Computed values

Cu7Ag [P4/mmm]
functional: r2SCAN meta-GGA
mass per unit volume: 9.39 g/cc
signed distance to the hull of all other phases (positive above): 50 meV per atom
cohesive energy: 3.72 eV per atom
electronic DOS g(E_F): 0.29 per eV per atom

Ga2V3O8 [R-3m]
functional: r2SCAN+rVV10
mass per unit volume: 5.09 g/cc
signed distance to the hull of all other phases (positive above): 63 meV per atom
cohesive energy: 5.80 eV per atom

antiperovskite Ni3InN
functional: DFT (PBEsol)
mass per unit volume: 9.09 g/cc
signed distance to the hull of all other phases (positive above): -20 meV per atom
electronic DOS g(E_F): 0.34 per eV per atom

CuCrAs2S6 [C2/c]
functional: r2SCAN+rVV10
mass per unit volume: 3.78 g/cc
signed distance to the hull of all other phases (positive above): 159 meV per atom
cohesive energy: 3.53 eV per atom